Calculated properties

Zn substituting for Ge or Si at the Si/Si0.75Ge0.25(001) interface, 1.66×10¹⁴ per cm² by DFT (r2SCAN) (remark: the alloy is an ordered stand-in) -> energy relative to the main interface site (in place of Si, in the interior of Si0.75Ge0.25) 0.03 eV, energy relative to the main interface site (in place of Ge, in the interior of Si0.75Ge0.25) 0.06 eV, energy relative to the main interface site (in place of Si, in the sixth atomic layer of Si0.75Ge0.25) -0.02 eV, energy relative to the main interface site (in place of Ge, in the third atomic layer of Si0.75Ge0.25) 0.08 eV, energy relative to the main interface site (in place of Si, in the third atomic layer of Si0.75Ge0.25) 0.00 eV, energy relative to the main interface site (in place of Si, in the second atomic layer of Si0.75Ge0.25) 0.02 eV
cubic cobalt monosilicide (110)/pyrochlore calcium pyrotantalate (110) interface by r²SCAN+rVV10 with HSE06 band edges (remark: this method failed a lab check: a barrier's change between two metals on one substrate) -> electron barrier 1.52 eV, hole barrier 2.20 eV
1L-Bi2Se3/zirconium silicon telluride by r²SCAN+rVV10 with HSE06 band edges (remark: this method failed a lab check: a barrier's change between two contacts, against spectra) -> hole barrier 1.304 eV
orthorhombic AlInN2 (010) [wurtzite (10-10)]/trigonal silica (10-10) junction by r²SCAN+rVV10 -> shortest distance across 1.76 Å